Within r²SCAN+rVV10, a surface N atom (bonded to H and Si, and to Ta of the adsorbate; accepting an H bond from N, donating an H bond to N; level with the adsorbate-free surface's top heavy atom) beside the adsorbed product of the step N-Ta(NtBu)(NEt2)2* + NH3 → N-Ta(NtBu)(NH2)(NEt2)* + HNEt2 (earlier: Ta(NtBu)(NEt2)3 binds at N-H and loses NEt2 as HNEt2) on β-Si3N4 (0001) facet functionalized with NH2 at 6.0/nm² and NH at 6.0/nm² (areal coverage of 0.67 per square nanometer) (remark: the product may have lower forms) is found to have a bonded N–H distance of 1.03 Å, a bonded N–Si distance of 1.72 Å, a distance from surface N to the bonded Ta atom of the adsorbate of 2.00 Å, a H···A distance as acceptor A in N–H···A of 2.36 Å and a H-to-acceptor separation in the H bond donated to nitrogen of 2.00 Å. Within r²SCAN+rVV10, an N atom (in C8H26N4Sn; bonded to H, 2 C and Sn; donating an H bond to O; N-C 1.46 Å, N-Sn 2.30 Å) of reacted Sn(NMe2)4 (turned into C8H26N4Sn (with H2 from the slab, on Ge)) on Si0.5Ge0.5(100) with Si–OH and Ge–H on every dimer, alternating sides along the dimer row (areal coverage of 0.82 per square nanometer) (remark: one random arrangement of the alloy; other products may be lower) is found to have a bonded N–H distance of 1.06 Å, a H-to-acceptor separation in the H bond donated to oxygen of 1.60 Å and a perpendicular height above the outermost heavy atom of the adsorbate-free substrate of 1.9 Å. Within r²SCAN+rVV10, an N atom (in H3N2; bonded to 2 H and N, and to Cu of the surface) of the adsorbed product of the step N2H4 → NHNH2* + H* (N2H4 dissociates at a bond to H) on bare Cu(111) surface (areal coverage of 1.14 per square nanometer) (remark: the product may have lower forms) is found to have a bonded N–H distance of 1.02 Å, a r(N-N) of 1.45 Å, a bond length between adsorbate N and surface Cu of 2.05 Å and a perpendicular height above the outermost heavy atom of the adsorbate-free substrate of 2.0 Å.